Calculated properties

With HSE06 hybrid DFT, we obtain for F on O's site next to N on O's site in cubic Sc2O3 in Ia-3 (in its lowest form at each charge) (remark: not checked against measurements) a change in formation energy at a hydrostatic volume change of -1.5% (charge 0) of 60 meV, a change in formation energy at a hydrostatic volume change of +1.5% (charge 0) of -61 meV, a change in formation energy at -2% biaxial strain in the (001) plane in the most favourable orientation (charge 0) of 76 meV, a change in formation energy at +2% biaxial strain in the (001) plane in the most favourable orientation (charge 0) of -101 meV, a change in formation energy at -1% strain under uniaxial stress along [110] in the most favourable orientation (charge 0) of 3 meV and a change in formation energy at +1% strain under uniaxial stress along [110] in the most favourable orientation (charge 0) of -32 meV.